At the r²SCAN level, the molecular N$_{2}$ interstitial defect in amorphous GaZnO (Ga/Zn = 2/1) (at the edge of a void, where it stays intact as N$_{2}$ at net charge 0, neither N attached to a metal, electron chemical potential at the CBM, N$_{2}$ gas reservoir) (remark: a learned potential made the glass; not checked against measurements; without dispersion; one site in one model) shows an energy required to form the defect in charge state 0 of 0.05 eV.
According to optB88-vdW//rev-vdW-DF2, Ir(CH$_{2}$CHCCH$_{2}$)/Ir(211) (remark: the same calculation in rev-vdW-DF2 missed its lab check) has a reaction energy of formation from solid iridium, gaseous CH$_{4}$ and gaseous H$_{2}$ of 2.91 eV.
According to optB88-vdW//rev-vdW-DF2, CH$_{2}$CC adsorbed on the Ru(0001) surface precovered with 3.9 × 10^14 O atoms/cm² (supercell area of 1.02 nm²) (remark: the same calculation in rev-vdW-DF2 missed its lab check on clean surfaces) has an E$_{f}$ (vs. CH$_{4}$(g), H$_{2}$(g)) of 3.59 eV and a ΔE$_{ads}$ relative to the clean surface (positive = weaker adsorption) of 0.48 eV.
At the HSE level, V_O near the a-Al$_{2}$O$_{3}$/a-SiO$_{2}$ interface (at a depth of 0.5 Å in amorphous SiO$_{2}$ from interface 1, with 1 Al and 1 Si nearest neighbors, E$_{F}$ = E$_{VBM}$ of a-Al$_{2}$O$_{3}$, relative to molecular O$_{2}$) (remark: one site in one model; not checked against measurements) shows a formation energy of the +2 charge state of 1.03 eV, a formation energy of the +1 charge state of 3.72 eV and a formation energy of the 0 charge state of 5.16 eV.
According to r²SCAN, the molecular N$_{2}$ interstitial defect in amorphous InGaO (In/Ga = 2/1) (relative to gas-phase N$_{2}$ with the Fermi level at the bottom of the conduction band, in the configuration beside a void that for defect charge 0 is molecular N$_{2}$, one nitrogen atom bonded to no metal and the other to indium at 2.48 Å) (remark: a learned potential made the glass; not checked against measurements; without dispersion; one site in one model) has an energy required to form the defect in charge state 0 of 2.33 eV.
At the rev-vdW-DF2 level, CHCN on the Ni/Si-terminated NiSi(010) surface (b < a < c setting) (remark: this method missed its lab check) shows an E$_{form}$ (ref. CH$_{4}$(g), NH$_{3}$(g), H$_{2}$(g)) of 3.12 eV.
According to RPBE//rev-vdW-DF2, CH$_{2}$CH/θ-CuAl$_{2}$(001) (Al-terminated) (remark: the same calculation in rev-vdW-DF2 missed its lab check) has an E$_{f}$ (vs. CH$_{4}$(g), H$_{2}$(g)) of 1.92 eV.
According to r²SCAN, a Ga vacancy near the interface of Al2O3 on GaN(0001) (1.6 Å into the GaN from interface 2, the N face, (000-1), of GaN against Al2O3, at a site bonded to 4 N, Fermi level at the VBM of GaN, against α-Ga) (remark: one site in one model; the defect moves or rebonds away from this site; not checked against measurements) has a formation energy of the +3 charge state of 5.27 eV, a formation energy of the +2 charge state of 5.72 eV and a formation energy of the +1 charge state of 6.79 eV.